Calculated properties

According to r2SCAN+SOC, orthorhombic GaGeLaZn$_{2}$ (010) (space group Imm2, no. 44) (6.4 Å thick film) has a calculated electronic band gap of 0.00 eV.
According to PBEsol+DMFT, the (10-11) surface of Fe3SnGe (space group R-3m) (4.2 Å film) has a calculated electronic band gap of 0.00 eV.
According to PBEsol, monoclinic BeHg$_{4}$Te$_{5}$ (010) (space group Cm, no. 8) (8.9 Å thick film) has a calculated electronic band gap of 0.85 eV.
At the r2SCAN+SOC level, the (110) surface of TaMo8 (space group I4/mmm) (6.7 Å film) shows a calculated electronic band gap of 0.00 eV.